Computed values

We ran transition-state theory on r2SCAN+rVV10 on the reaction MoCl5 → MoCl4* + Cl* at a full inhibitor layer of (dimethylamino)trimethylsilane (bound by SiMe3(NMe2) → SiC5H14N* + ½ H2; 2.0 per nm²), less one molecule per cell, on clean Co(0001) surface (1.47 nm² periodic slab, gas held at 10 Pa) (remark: not checked against measurements; the product can fall back, so it assumes a further step that takes 1 s; with estimated vibrations) and found that its log10 of the net rate per site in s⁻¹ at 250 °C, ignoring competing reactions is -0.2, its log10 of the net rate per site in s⁻¹ at 400 °C, ignoring competing reactions is -0.2 and its log10 of the net rate per site in s⁻¹ at 550 °C, ignoring competing reactions is -0.1. We ran transition-state theory on r2SCAN+rVV10 on the reaction Ru(tmm)(CO)3 → Ru(tmm)(CO)2* + CO* (Ru(tmm)(CO)3 = tricarbonyl(trimethylenemethane)ruthenium) at a full inhibitor layer of butanal (bound by butanal → C4H7O* + ½ H2; 4.0 per nm²), less one molecule per cell, on clean W(110) surface (1.48 nm² periodic slab, gas held at 10 Pa) (remark: not checked against measurements; from a constrained structure, not a true saddle; the inhibitors move aside, over an unknown barrier; the rate leaves out the wait in a deeper state, so may be far too fast; the top may be a constrained point on the way into the layer; with estimated vibrations) and found that its log10 of the net rate per site in s⁻¹ at 150 °C, ignoring competing reactions is -1.6, its log10 of the net rate per site in s⁻¹ at 250 °C, ignoring competing reactions is -2.0 and its log10 of the net rate per site in s⁻¹ at 350 °C, ignoring competing reactions is -2.2. We ran transition-state theory on r2SCAN+rVV10 on the reaction [C4H10O3P]* + Ru(chd)(CO)3 → [C4H10O3P]Ru(chd)(CO)2* + CO (Ru(chd)(CO)3 = tricarbonyl(1,3-cyclohexadiene)ruthenium) at a full inhibitor layer of butylphosphonic acid (bound by BuPO3H2 + OH* → PC4H10O3* + H2O; 0.7 per nm²) on methyl-functionalized amorphous SiO2 (model of SiOCH) with 2.8 Si-CH3/nm² and 1.4 OH/nm² (1.45 nm² periodic slab, gas held at 10 Pa) (remark: not checked against measurements; an unconfirmed saddle; one patch of a glass that a learned potential made; the slab may have a lower form; with estimated vibrations) and found that its log10 of the net rate per site in s⁻¹ at 150 °C, ignoring competing reactions is -25.8, its log10 of the net rate per site in s⁻¹ at 250 °C, ignoring competing reactions is -21.4 and its log10 of the net rate per site in s⁻¹ at 350 °C, ignoring competing reactions is -18.4. We ran transition-state theory on optB88-vdW//r2SCAN+rVV10 on the reaction N-H* + hexyne → N-(hexyne·H)* (hexyne = 3-hexyne) on OH/NH-covered β-Si3N4(0001), with 6.0 OH nm⁻² and 6.0 NH nm⁻² (1.50 nm² periodic slab, gas held at 10 Pa) (remark: r2SCAN+rVV10 missed its lab check on sticking probabilities; a higher saddle may lie on the way; an unconfirmed saddle; the slab has a lower form; with estimated vibrations) and found that its log10 of the net rate per site in s⁻¹ at 150 °C, ignoring competing reactions is -36.1, its log10 of the net rate per site in s⁻¹ at 250 °C, ignoring competing reactions is -29.3, its log10 of the net rate per site in s⁻¹ at 350 °C, ignoring competing reactions is -24.6 and its log10 of the net rate per site in s⁻¹ at 450 °C, ignoring competing reactions is -21.2.